According to r2SCAN, FeMnTi4 [P4/mmm] has a L* of 79, an a* of 0.00, a b* value of 0.00 and a C* value in CIELAB color space of 0.00.
At the r2SCAN level, RuCoCe2 [Pmmn] shows a L* of 77, an a* of 5, a b* value of 5 and a C* value in CIELAB color space of 7.
At the r2SCAN level, CoNi4Rh4 [I4/mmm] shows a L* of 88, an a* of 0.00, a b* value of 2 and a C* value in CIELAB color space of 2.
At the r2SCAN level, BiSc5 [Cmmm] shows a L* of 72, an a* of 2, a b* value of 2 and a C* value in CIELAB color space of 3.
At the r2SCAN level, Cu4Zr3Ge2 [P-62m] shows a L* of 77, an a* of -1, a b* value of 0.00 and a C* value in CIELAB color space of 1.
According to r2SCAN, Co8Mg [I4/mmm] has a L* of 84, an a* of -2, a b* value of 5 and a C* value in CIELAB color space of 5.
At the r2SCAN level, Mg3Au2Zn9 [Immm] shows a L* of 89, an a* of 1, a b* value of 2 and a C* value in CIELAB color space of 3.
According to r2SCAN, WYN2 [Pnma] has a L* of 65, an a* of 3, a b* value of -3 and a C* value in CIELAB color space of 4.
According to r2SCAN, Au4Sc3Si4 [Immm] has a L* of 77, an a* of 0.00, a b* value of 2 and a C* value in CIELAB color space of 2.
According to r2SCAN, Zn2Ag2Mg7 [Imm2] has a L* of 94, an a* of -1, a b* value of 0.00 and a C* value in CIELAB color space of 1.
At the r2SCAN level, ZrRuRhAl [F-43m] shows a L* of 73, an a* of 9, a b* value of 5 and a C* value in CIELAB color space of 11.
At the r2SCAN level, Bi2AgPd5 [I4/mmm] shows a L* of 83, an a* of -1, a b* value of 3 and a C* value in CIELAB color space of 3.